DFT results

r²SCAN run on N6Pa3Si in No. 36 finished: E_form = -1.74 eV atom⁻¹
r²SCAN run on Ba2N3Ta in No. 63 finished: E_form = -1.28 eV atom⁻¹
r²SCAN run on Ag2OsSc8 in No. 12 finished: E_form = -0.25 eV atom⁻¹
r²SCAN run on Ca5Cu4Mg in No. 12 finished: E_form = -0.05 eV atom⁻¹
r2SCAN+U run on Sr2YNpO6 in P21/c finished: E_form = -3.48 eV atom⁻¹
r2SCAN+rVV10 run on C10H12N2O10S2Zn in P21/c finished: E_form = -0.65 eV atom⁻¹
r²SCAN run on YNi4Ge in Cmmm finished: E_form = -0.48 eV atom⁻¹
r²SCAN run on Ga2NiZn in No. 63 finished: E_form = -0.19 eV atom⁻¹